| crystal | symmetry | system | theory | remark | result |
|---|---|---|---|---|---|
| interstitial H in amorphous InGaZnO4 of low density (5.24 g/cm³) | - | charge -1, with H bonded to Zn at 1.64 Å, Zn at 1.80 Å, and 2.69 Å from the nearest O | r²SCAN | a learned potential made the glass; this method's wavenumbers just missed their lab check | maximum harmonic vibrational wavenumber of H 1422 cm⁻¹; Bader charge of the hydrogen atom -0.43 e |
| 5-atom tungsten cluster on the (111) surface of aluminum | - | lowest-energy structure found, unreacted with the surface | PBEsol | the same calculation in r2SCAN+rVV10 missed its lab check; rests on an intact structure that is metastable against reacting with the surface | island binding energy per atom with respect to well-separated adatoms (> 0 if bound) 2.08 eV; reaction energy for cluster(N) → cluster(N−1) + isolated adatom, all adsorbed 2.66 eV; excess energy per atom relative to the bulk metal 2.40 eV; Eb/n relative to isolated gas-phase atoms (positive = bound) 6.74 eV |
| hcp Ru bicrystal boundary of symmetric tilt type, GB plane (202̄7), tilt axis [12̄10] | - | - | PBEsol + Landauer transport | the same calculation in r2SCAN missed its lab check; a lower structure may exist | resistance-area product 0.494 fΩ m²; R̄ 46.3 %; Landauer conductance per unit area 0.9381 ×10¹⁵ S/m² |
| a-In-Ga-O (cation ratio In:Ga = 1:1) | - | Ga atom (bonded to 5 O at 1.83 to 2.08 Å), quenched sample no. 3, free of defects | r²SCAN | such values missed their lab check; a learned potential made the glass | gallium-71 quadrupolar coupling C_Q -23.6 MHz; electric field gradient asymmetry parameter 0.75 |
| amorphous SiO2 with 4.1 OH per nm² | - | (cyclopentadienyl)tris(dimethylamido)hafnium adsorbed on a full inhibitor layer of butanoic acid (bound by nPrCOOH + OH* → C4H7O2* + H2O; 3.4 per nm²), less one molecule per cell,, 1.45 nm² cell, gas at 10 Pa | transition-state theory on optB88-vdW//r2SCAN+rVV10 | not checked against measurements; one patch of a glass that a learned potential made; the slab has a lower form; with estimated vibrations | log10 θ_mol,eq (fractional, non-reactive) at 250 °C -1.2 |
| amorphous oxide with a metal composition of In:Ga:Zn = 10:1:1 | - | Ga atom (bonded to 4 O; 3.92 Å from the defect) at an O vacancy holding one H (charge +1; as H on metal; the missing O was bonded to 3 In; nearest metals In at 2.1 Å, In at 2.2 Å, In at 2.3 Å, In at 3.5 Å and In at 3.8 Å) | r²SCAN | such values missed their lab check; a learned potential made the glass | gallium-71 quadrupolar coupling C_Q 16.3 MHz; electric field gradient asymmetry parameter 0.78 |
| the gas-phase dissociative ionization e⁻ + AlFI → AlI⁺ + F + 2 e⁻ | - | - | B2GP-PLYP-D3(BJ)//ωB97X-D3(BJ) | not checked against measurements | thermodynamic threshold (T = 0 K) 13.32 eV |
| a-HfO₂ (6.7 OH/nm²) | - | reaction Ru(dmbd)(CO)3 → Ru(dmbd)(CO)2* + CO (Ru(dmbd)(CO)3 = tricarbonyl(2,3-dimethylbutadiene)ruthenium), 1.19 nm² of surface per supercell | optB88-vdW//r2SCAN+rVV10 | r2SCAN+rVV10 missed its lab check on barriers; one patch of a glass that a learned potential made; other bonds change too; the saddle may be that of another motion | ΔE‡ (from the adsorbed state) 1.73 eV; ΔE‡ relative to the separated reactants 0.54 eV |
| CH₃* + OH* formation from CH₃OH* on the (101̄1) plane of ε-TaN with a terminating N layer | - | - | r2SCAN+rVV10//rev-vdW-DF2 | not checked against measurements | reaction energy E_rxn, non-interacting separate adsorbates -2.34 eV |
| 3C-carborundum | F4̄3m | Be incorporated on the C sublattice, q = +4, off-site relaxation to a geometry resembling Be_i + neighboring vacancy | r²SCAN | - | Be off-centering distance d_off 1.87 Å |
| carbon-bridged OSG (SiCOH) with bridging CH₂:O = 1:3 (model Si₃₂C₁₆O₄₈H₃₂) | - | reaction Si-O + NH3 → Si-NH2 + H-O of one molecule with one Si-O bond, at one 1.62 Å bond picked for a low product, with the attacked Si bonded to 4 O, and the leaving O to 2 Si at an angle of 131° to the bond, in the product | r2SCAN+rVV10 | the glass is a bond-switching model | atoms-in-molecules (AIM) charge on the Si undergoing attack 3.24 e; net Bader charge on the departing O -1.48 e; Bader charge of the nitrogen from the molecule -1.65 e; Bader charge q(H) of the transferred atom 0.66 e |
| amorphous Al2O3 with 7.2 F per nm² | - | O atom (bonded to H and C, and to Al of the surface) of intact adsorbed iPrOH, coverage 0.90 per nm² | r2SCAN ΔSCF on r2SCAN+rVV10 geometries | its lab check passed, but had no case like this; one small patch, and a learned potential made the glass; the surface is metastable, as it has a lower form | O 1s core-level binding energy (CLBE, from the surface's pre-adsorption vacuum level, aligned to one measured peak) 540.77 eV; O 1s core-level shift with respect to the substrate line 3.05 eV; O 1s core-level shift excluding final-state screening, relative to the same line of the substrate 2.11 eV; final-state term of ΔEB(O 1s) relative to the substrate peak 0.94 eV |
| Si(100)-(2×1), with one Cl on each dimer atom | - | HfCl4 adsorbed, 1.18 nm² cell | r2SCAN+rVV10 | - | nearest-neighbour distance from the molecule's Hf to surface Cl 3.69 Å |
| β-Ga2O3 (C2/m) with Al on 4.17% of the Ga sites (1.6×10²¹ cm⁻³) | - | periodic array of neutral dopants, site beside 6 O, at the undoped r2SCAN lattice, site symmetry m, no spin-orbit coupling | LAK on r2SCAN geometries | not checked against measurements; another form is close in energy, and other methods may prefer it | folding-corrected conduction band slope dE/dk relative to the undoped band's, at the energy one electron per dopant would fill up to 0.99; conduction-band unfolding weight at the nominal Fermi energy for one electron per impurity 99 %; Al-derived fraction of the conduction band (CB) at the nominal Fermi level for one electron per impurity 0.6 %; contribution of the replaced host atom to the conduction band before doping, at the Fermi level for one electron per dopant 2.1 % |
| cubic carbon | Fd3̄m | pure shear stress on the (110) plane in the [11̄0] direction | r²SCAN | - | minimum C–C distance at maximum stress among atoms that are neighbors in the unstrained crystal 1.52 Å; length of the longest original C–C bond at the stress maximum 1.68 Å |
| gaseous CH3CHNHCH(CH3)CH2CH3 | - | - | ωB97M-V//ωB97X-D3(BJ) | not checked against measurements | ionization energy (adiabatic) 5.05 eV |
| MoSi2 | I4/mmm | Al migration by the interstitial mechanism | r²SCAN | not checked against measurements; may not be converged with the cell's size | dissolution energy of Al at the rate-limiting saddle point (reference: bulk aluminum) 6.00 eV |
| breaking of the Ge-Si bond in a cluster model of SiGe, Ge(SiH₃)₃-SiH₃, on reaction with F⁻ in the aqueous phase | - | direct reaction in 1 M etchant without forming an adduct, 3 extra explicit solvent waters | r2SCAN-D4/SMD//B3LYP-D4 | this method missed its lab check; ωB97M-V's barriers for Ge and SiGe are far above those from measured etch rates | overall free-energy barrier ΔG‡ (25 °C, largest climb from the reactants or any earlier minimum) 185.3 kJ mol⁻¹; base-10 logarithm of the per-bond Eyring rate in s⁻¹ at 25 °C and an etchant concentration of 1 mol L⁻¹ -19.7 |
| the gas-phase reaction WF6 + cyclo[OSiH2OSiH2OSiH2OSiH2] → W(OSiH2OSiH2OSiH2OSiH2F)F5 | - | second reactant: a molecular model of a siloxane ring of four Si; surface modeled: silica | ωB97M-V//ωB97X-D3(BJ) | not checked against measurements | 298 K reaction enthalpy -57.1 kJ mol⁻¹; free enthalpy of reaction ΔrG at 100 °C and 1 bar -2.7 kJ mol⁻¹; free enthalpy of reaction ΔrG at 200 °C and 1 bar 13.0 kJ mol⁻¹; free enthalpy of reaction ΔrG at 300 °C and 1 bar 28.7 kJ mol⁻¹; free enthalpy of reaction ΔrG at 400 °C and 1 bar 44.4 kJ mol⁻¹ |
| Si(OSiH₃)₂(OH)-NHSiH₃ + F⁻ reaction in water (Si–N cleavage, silicon oxynitride cluster model) | - | extra explicit waters: 3, etchant: 1 M, mechanism: associative | ωB97M-V/SMD//B3LYP-D4 | this method missed its lab check; in ωB97M-V/SMD it lies below a neighboring minimum, so is no barrier from that side | TS4 Gibbs energy ΔG referenced to the separate reactants at 25 °C (Si–N bond rupture) 37.4 kJ mol⁻¹ |
| amorphous oxide with a metal composition of In:Ga:Zn = 2:2:1 | - | O atom (bonded to 2 In and 1 Ga; to 3 In and 1 Ga without the defect; 2.90 Å from the defect) at interstitial H (charge -1; as a hydroxyl; nearest metals Ga at 2.4 Å, Zn at 2.4 Å, Ga at 2.6 Å, In at 2.8 Å and Zn at 2.9 Å) | r²SCAN | such values missed their lab check; a learned potential made the glass; it may ionize in a larger cell; metals trap two of the electrons, and in HSE06 such forms are almost never as stable as charge +1 | ¹⁷O NMR quadrupolar coupling parameter C_Q 5.14 MHz; electric field gradient asymmetry parameter 0.38 |
| additional copper atom in the amorphous InGaZnO₄ matrix | - | net charge +1, mean of per-cell minimum-energy sites | r²SCAN | this method missed its lab check; a learned potential made the glass | distance from Cu to its nearest neighbor 1.85 Å |
| cubic InCu₄Y | F4̄3m | crystal structure from r2SCAN | HSE06 | its Fermi surface is small, so slight doping could change this greatly | ⟨vF⟩ 3.96 ×10⁵ m/s |
| the reaction H2* → 2 H* on Mo(110) precovered with 7.1 CO per nm² | - | 1.12 nm² cell | harmonic transition-state theory on rev-vdW-DF2 | this method missed its lab check on clean surfaces' barriers | log10 of the rate constant of the forward reaction in s⁻¹ at 200 °C 12.4; log10 of the rate constant of the forward reaction in s⁻¹ at 300 °C 12.5; log10 of the rate constant of the forward reaction in s⁻¹ at 400 °C 12.6; log10 of the site-normalized backward rate constant in s⁻¹ at unit coverages, 300 °C 5.5; log10 of the probability of reaction per impinging gas molecule at 300 °C, provided the layer does not block it -0.7 |
| one Ni atom on free-standing monolayer 1H-WSe2 with two Se vacancies, one in each face and as close as they can be | - | - | r2SCAN+rVV10 | this method missed its lab check | binding strength at the deepest site, measured from the isolated atom (positive if bound) 3.95 eV; energy at the penetration transition state, referenced to the free atom -2.01 eV; energy relative to bulk Ni at its deepest site 0.90 eV; energy relative to bulk Ni at the transition state for passing through 2.83 eV; lowest-energy-site energy with respect to an adatom on the pristine monolayer -1.35 eV; energy at the through-sheet saddle point with respect to an adatom on the defect-free sheet 0.58 eV |
| OH⁻-mediated Ga–Sb bond scission in the GaSb model cluster Ga(OH)₂(H₂O)-SbH₂ in water | - | hydrolysis in 1 M etchant with 3 extra explicit solvent waters | ωB97M-V/SMD//B3LYP-D4 | this method missed its lab check; includes the metal's uptake of water; the metal may hold too few waters | ΔE_elec of the reactant complex vs. separated reactants -129.0 kJ mol⁻¹; electronic energy of the first transition state relative to the separated reactants (Ga-O forms and Ga-Sb breaks) -52.2 kJ/mol; electronic energy of the intermediate relative to the separated reactants (with the bond broken and no new group other than water on the metal) -63.2 kJ/mol; ΔE(TS2, H transfer) relative to separated reactants -35.7 kJ mol⁻¹; relative electronic energy of the product complex (separated reactants set to zero) -108.5 kJ mol⁻¹ |
| intralayer Ti interstitial in free-standing monolayer 2H-MoS₂ | - | - | dielectric-dependent range-separated hybrid r2SCAN | such values missed their lab check | (2-/1-) charge transition level above the VBM 2.87 eV; (2-/1-) charge transition level below the CBM -0.12 eV; (-1/-2) transition level referenced to vacuum -3.79 eV |
| a Ga dangling bond (backed by three N) near the interface of SiO2 on the polar faces of GaN | - | 0.7 Å into the GaN from interface 1, the Ga face, (0001), of GaN against SiO2, total charge 0, reaction: Ga-H + H′2 → Ga-H′ + HH′ | HSE06 | one path at one site in one model; an end point may not be fully relaxed; more than one step, with one saddle converged; not checked against measurements | transition state (TS) energy with the non-interacting neutral passivated defect and H₂ gas molecule as the reference 1.21 eV |
| an isolated pair of neutral Ge and Tl atoms | - | lowest electronic state found, relative to the separate atoms | scalar-relativistic PBE0 | not checked against measurements; lacks spin-orbit coupling, which matters here | E_int at R = 1.1 Å 136.0 eV; E_int at R = 1.2 Å 85.85 eV; E_int at R = 1.3 Å 54.68 eV; E_int at R = 1.4 Å 34.96 eV; E_int at R = 1.5 Å 22.29 eV; E_int at R = 1.6 Å 14.04 eV |
| silicon vacancy (V_Si) in the vicinity of the Si(001)-HfO₂ interface | - | 0.3 Å into the Si from interface 1, the upper (001) face of Si against HfO2, at a site bonded to 2 O + 2 Si | TASK | one site in one model; one charge is only metastable; includes a wider rearrangement of the stack; not converged with the cell's size; the same calculation in HSE06 missed its lab check | (0/-1) charge transition level above the Si VBM 1.01 eV; (-2/-3) charge transition level above the Si VBM 1.33 eV |
| amorphous WO3 with 4.1 OH per nm² (a model of tungsten's native oxide) | - | reaction O-H* + hexyne → O-(hexyne·H)* (hexyne = 3-hexyne), 1.46 nm² cell | r2SCAN+rVV10 | this method missed its lab check on barriers; one patch of a glass that a learned potential made | ΔE‡ (from the adsorbed state) 1.03 eV; ΔE‡ relative to the separated reactants 0.12 eV |
| clean m-ZrO₂(1̄11) | - | Hf atom (bonded to 4 N, and to 2 O of the surface) of intact adsorbed Hf(NEtMe)4, adsorbate coverage of 0.75 per nm² | r2SCAN+rVV10 | - | smallest bonded Hf–N distance 2.06 Å; Hf-N bond length (max) 2.30 Å; minimum Hf–O bond distance to the substrate 2.15 Å; max. Hf-O bond length (adsorbate-substrate) 2.37 Å; Δz above the uppermost heavy atom of the adsorbate-free surface 1.6 Å |